Simulation summary

Task: estimate the WC result for a sheet of TaTe2 (remark: doubtful).
Answer: work function 4.47 eV

Q: What does DFT-r2SCAN give for a sheet of Ta4MoS10?
A: The work function is 6.00 eV.

Task: estimate the DFT-PBE result for a two-dimensional structure of BiTaTe₂Se₂.
Answer: work function 5.19 eV

Task: estimate the DFT (LDA) result for a sheet of Mo3SnS8 (remark: doubtful).
Answer: work function 6.04 eV